Computed values

According to PBEsol, Hg<sub>2</sub>Cd<sub>3</sub>S<sub>2</sub>Te<sub>3</sub> (Imm2) has a formation enthalpy of -0.3 eV per atom.

According to TM, MgZn2Hg2Te5 (Imm2) (remark: doubtful: it includes the strain energy of another functional's geometry) has a formation enthalpy of -0.3 eV per atom.

According to PBEsol, Ca2ScTaO6 (Fm-3m) has a formation enthalpy of -3.2 eV per atom.

At the RPA@r2SCAN level, LaSH (P-6m2) shows a formation enthalpy of -1.8 eV per atom.

At the HSE06 level, ScNbO4 (C2/m) shows a formation enthalpy of -3.2 eV per atom.

According to r²SCAN, In<sub>2</sub>GaAsBi<sub>2</sub> (Imm2) has a formation enthalpy of -0.1 eV per atom.

According to PBEsol, Au<sub>2</sub>AgIn<sub>2</sub>Sn (P-4m2) has a formation enthalpy of -0.1 eV per atom.

At the HSE06 level, Ba2CoIn (R3m) shows a formation enthalpy of 0.2 eV per atom.